DFT results

Within r2SCAN, orthorhombic CoPtCu (space group #44) is found to have a net moment of 0.80 μB per atom.

Within PBEsol, FeCo2Ir6 (space group P-31m) (remark: not the ground state) is found to have a net moment of 0.61 μB per atom.

Within r2SCAN+rVV10, D022-Mn3Ga (space group I4/mmm) is found to have a net moment of 0.50 μB per atom. In the lab, it shows a saturation moment per atom of 0.26 μB (D022).

Within LAK, tetragonal Mn2CoZn (space group #99) is found to have a net moment of 2.21 μB per atom.

Within r2SCAN, L10 IrMn (shear strain of +5.4% between the [110] and [001] directions) is found to have a net moment of 0.00 μB per atom.

Within N12, monoclinic Ag2CrInO4 (space group #12) (remark: not the ground state) is found to have a net moment of 0.00 μB per atom.

L12 FeCu3 was studied in r2SCAN (remark: not the ground state), where its net moment equals 0.76 μB per atom.

Within LDA, tetragonal TaZrCrRu (space group #99) is found to have a net moment of 0.10 μB per atom.